According to DFT-PBEsol, the band of the bend of OH bonded to Si and Zn (one mode per cell) at the reacting site after the step Zn-O-H* + Hf(NMe2)4 → Zn-O-Hf(NMe2)3* + HNMe2 (earlier: ZnMe2 binds at O-H and loses Me as CH4, then H2O replaces the grafted group's Me with OH, releasing CH4) on α-cristobalite SiO2(101) slab bearing 4.9 single silanols (≡Si-OH) per square nanometer of surface (1.6 nm² cell) (remark: not checked against measurements; the product may have lower forms) has an infrared intensity per cell for polarization perpendicular to the surface of 13 km/mol.